The B_{Si}–B_{Si} pair in 4H-silicon carbide (4H polytype, charge -1, spin 1/2, on the hexagonal site of Si and the hexagonal site of Si, about C1 symmetry, nucleus: C with 1 B at 1.79 Å and 3 Si at 1.88 to 1.89 Å, 2.72 Å from the atom with the most spin) was studied in PBEsol on HSE06 geometries, where its isotropic ¹³C hyperfine coupling a equals 36.7 MHz, its axial ¹³C hyperfine coupling b (A∥ = a + 2b) equals 8.61 MHz and its net spin on the atom (in its Voronoi cell) equals 0.084 electrons.